Simulation summary

Compound; Space group; Method; Result; observed
MnNi2Zn2; C2/m; r2SCAN; "plasma frequency 6.00 eV; rms Fermi velocity 6.46 ×10⁵ m/s; resistivity times mean free path 9.63 ×10⁻¹⁶ Ω m²; lowest plasma frequency 5.82 eV; highest plasma frequency 6.10 eV; resistivity times mean free path along best axis 9.07 ×10⁻¹⁶ Ω m²"; -
CuNi4Zn5; P4/mmm; r2SCAN; "reflectance (450 nm) 42 %; reflectance (550 nm) 58 %; reflectance (633 nm) 65 %; reflectance (650 nm) 66 %"; -
ordered Sr0.5Ca0.5Cu2; Immm; r2SCAN; "colour CIELAB (L*) 79; colour CIELAB (a*) -2; colour CIELAB (b*) 3; colour CIELAB (C*) 4"; -
AsFO; P2_1/c; r²SCAN+rVV10; energy of formation -1.75 eV per atom; -
Ge4Pd4Zr3; Immm; r2SCAN; "electrons per atom (filled shells, Ge 4p) 3.0; band centre from the Fermi level (filled shells, Ge 4p) -3.68 eV"; -
Ag3SiTe4; I-42m; r²SCAN+rVV10; "states at the Fermi level per eV per atom of its element (Ag 4d) 0.33; states at the Fermi level per eV per atom of its element (Si 3p) 0.046; states at the Fermi level per eV per atom of its element (Te 5s) 0.006; states at the Fermi level per eV per atom of its element (Te 5p) 1.15"; -
ZnCrP2O7; P-1; r²SCAN+U shifted to the HSE06 gap; "onset of direct absorption at 1 per μm 4.63 eV; theoretical onset above band gap 1.03 eV; onset of direct absorption at 10 per μm 6.94 eV; direct absorption at 589 nm 0.00 per μm; efficiency of an ideal solar cell 0.5 μm thick by direct absorption 0.1 %"; -
Ni6InSi; P4/mmm; r2SCAN; states at the Fermi level 0.49 per eV per atom; -
WRuB4; P-6m2; r2SCAN; "interband ε2 (3 eV) 15; interband ε2 (5 eV) 11"; -
Al6AuSi4Sr2; R-3m; r2SCAN; resistivity times mean free path along worst axis 105 ×10⁻¹⁶ Ω m²; -
AlCo6La12; Im-3; r2SCAN; "mean Bader charge (La) 0.85 e; mean Bader charge (Co) -1.31 e; mean Bader charge (Al) -1.71 e"; -
CoHfMnNb; F-43m; r2SCAN; "electrons per atom (filled shells, Hf 5d) 3.2; band centre from the Fermi level (filled shells, Hf 5d) -2.41 eV; electrons per atom (filled shells, Nb 4d) 4.3; band centre from the Fermi level (filled shells, Nb 4d) -2.44 eV; electrons per atom (filled shells, Mn 3d) 6.0; band centre from the Fermi level (filled shells, Mn 3d) -1.44 eV"; -
GaLa2Pd; Amm2; r2SCAN; bulk modulus 53 GPa; -
InSc8Zr4; C2/m; r2SCAN; Curie Weiss temperature 7.4 K; -
Cu2FeInTe4; I-4; r²SCAN+rVV10; "nearest neighbours (Cu–Te) 2.56 Å; nearest neighbours (Fe–Te) 2.60 Å; nearest neighbours (In–Te) 2.80 Å"; -
AgAl; Pmmn; r2SCAN; states at the Fermi level 0.22 per eV per atom; -
CoMoO3(SeO3)·H2O; P-1; r²SCAN+U shifted to the HSE06 gap; "refractive index at long wavelengths 2.08; electronic permittivity 4.31; refractive index at 589 nm 2.16; birefringence at long wavelengths 0.232; birefringence at 589 nm 0.264; Abbe number 16"; -
Al2Gd3; P4_2/mnm; r2SCAN; theoretical band gap 0.00 eV; -
BaLa2S4; Pnma; r²SCAN+rVV10; "shear modulus 28.9 GPa; Young's modulus 73.8 GPa; Poisson ratio 0.28; density 4.65 g/cm³; hydrostatic bulk modulus 53.7 GPa; universal anisotropy index 0.24"; BaLa2S4 (Th3P4 type, I-43d): density 5.09 g/cm³ (X-ray density)
O4PtZn2; Imma; r2SCAN; "mean Bader basin volume (Zn) 9.8 Å³; mean Bader basin volume (Pt) 12.4 Å³; mean Bader basin volume (O) 11.5 Å³"; -
Ba8Pd2Pt; C2/m; r2SCAN; energy of formation -0.42 eV per atom; -
Sr2Ni3CuSi2; P3m1; r2SCAN; "states at the Fermi level per eV per atom of its element (Sr 4d) 0.33; states at the Fermi level per eV per atom of its element (Ni 3d) 0.53; states at the Fermi level per eV per atom of its element (Cu 3d) 0.11; states at the Fermi level per eV per atom of its element (Si 3p) 0.43"; -
GaMg4Y5; P4/mmm; r2SCAN; "wavelength (dip in reflectance) 480 nm; reflectance (dip in reflectance) 52 %"; -
Fe3RhPt2; P4/mmm; r2SCAN; "field gradient Vzz (Rh) 1.44 ×10²¹ V/m²; field gradient's asymmetry (Rh) 0.00"; -
C2F5LaN4Sr3; Cm; r2SCAN; distance to the next valence band 0.16 eV; -
Au3FeSc4; P4/mmm; r2SCAN; "absorption of a small sphere in water (400 to 700 nm) 25 μm²/μm³; absorption of a small sphere in water (700 to 1350 nm) 7.6 μm²/μm³"; -
AgGaSc4Zn2; R-3m; r2SCAN; "field gradient Vzz (Ag) 0.12 ×10²¹ V/m²; field gradient's asymmetry (Ag) 0.00; field gradient Vzz (Zn) 0.29 ×10²¹ V/m²; field gradient's asymmetry (Zn) 0.00; quadrupole coupling size (Zn) 0.854 MHz; highest NQR line (Zn) 0.256 MHz"; -
Ag2Bi2Cl2S3; P-1; r2SCAN; "electron mass (at 5° from c) 0.58 m_e; electron mass (at 4° from the normal to the bc plane) 0.84 m_e; electron mass (at 4° from the normal to the ac plane) 1.9 m_e"; -
Ba3Mn2O9Pu; P-3m1; r²SCAN+U; "sizes of spin moments (with spin-orbit coupling, Mn) 3.47 μB; sizes of spin moments (with spin-orbit coupling, Pu) 2.16 μB; net spin moment (with spin-orbit coupling) 9.77 μB per formula unit"; -
LaMg2Ni8Y; R3m; r2SCAN; "resistivity times mean free path along worst axis 18.8 ×10⁻¹⁶ Ω m²; spin polarisation of current -18 %"; -
Co2Ga2La2N; C2/m; r2SCAN; "electrons per atom (filled shells, Ga 4s) 1.2; band centre from the Fermi level (filled shells, Ga 4s) -6.52 eV; electrons per atom (filled shells, Ga 4p) 2.2; band centre from the Fermi level (filled shells, Ga 4p) -2.13 eV; electrons per atom (filled shells, N 2p) 4.0; band centre from the Fermi level (filled shells, N 2p) -4.45 eV"; -
Sr4MgIn2; R-3m; r2SCAN; "field gradient Vzz (Mg) -0.04 ×10²¹ V/m²; field gradient's asymmetry (Mg) 0.00; quadrupole coupling size (Mg) 0.198 MHz; highest NQR line (Mg) 0.059 MHz; field gradient Vzz (In) -1.45 ×10²¹ V/m²; field gradient's asymmetry (In) 0.00"; -